compound  symmetry  case  method  result  lab value
Nb4W2CoNi  R-3m  +1% biaxial strain in the (0001) plane  r²SCAN  strain perpendicular to the (0001) plane -0.787 %  -
chalcopyrite CuInTe2  -  -  LDA  theoretical energy band gap 0.00 eV  band gap = 0.95 eV (chalcopyrite, 298 K)
AgIn5  I4/mcm  -  PBEsol  shear modulus (VRH average) 10.11 GPa; E_VRH 28.43 GPa; C11 72.00 GPa; C12 36.03 GPa; C13 40.36 GPa; C33 78.98 GPa  -
Zr8Ru3Zn  P4/mmm  -  LDA  density of states N(E) averaged over approximately EF ± 0.4 eV 0.864 states/eV per atom  -